Calculated properties

Within VASP (PBEsol with hybrid band edges), GaP, doped with 10^17.2 cm⁻³ Be, grown at 800 °C with anion share 0.35 is found to have a log10 of the holes per cm³ of 17.17, an acceptor level of 0.0392 eV, a log10 of the compensating charge per cm³ of 12.51 and a supersaturation of -0.831 eV.